Calculated properties

a single Pt adatom on Ag(100) by r2SCAN+rVV10 => nearest-neighbour distance to Ag at the preferred adsorption site 2.64 Å, adatom height at the lowest-energy site, relative to the outermost atom of the clean surface 1.56 Å, Bader charge in the ground-state adsorption site -0.47 e, magnitude of the adatom's Hirshfeld magnetic moment (spin only) at the lowest-energy site 0.00 μ_B